1. Hf2IrZn (P4/mmm), 193Ir Mössbauer spectrum: r²SCAN Ir IS vs. Ir metal 1.57 mm/s
2. Zr2IrPd (P21/m), 193Ir Mössbauer spectrum: r²SCAN Ir IS vs. Ir metal 2.31 mm/s
3. Zr3NiIr2Zn2Ga (Amm2), 193Ir nuclear gamma resonance (NGR) spectrum: r²SCAN Ir IS vs. Ir metal 1.91 mm/s
4. Hf2IrPd (Fm-3m), 193Ir nuclear gamma resonance (NGR) spectrum: r²SCAN Ir IS vs. Ir metal 2.09 mm/s, ΔE_Q(Ir) 0.00 mm/s
5. NiRh3Ir (P-1), 193Ir Mössbauer spectrum: r²SCAN Ir IS vs. Ir metal 0.73 mm/s
6. Sc3IrB7 (Cmcm), 193Ir nuclear gamma resonance (NGR) spectrum: r²SCAN Ir IS vs. Ir metal 0.43 mm/s
7. Ni2IrSi (P4/mmm), 193Ir nuclear gamma resonance (NGR) spectrum: r²SCAN Ir IS vs. Ir metal 0.32 mm/s
8. IrTe2Cl (R3m), 193Ir nuclear gamma resonance (NGR) spectrum: r2SCAN+rVV10 Ir IS vs. Ir metal -0.34 mm/s